DFT results

Formula & Space group & Theory & Length of lattice vector a [Å] & Lattice constant c [Å] \\
\hline
Rh$_5$Co$_8$Ni$_3$ & No. 156 & r²SCAN & 2.582 & 32.86 \\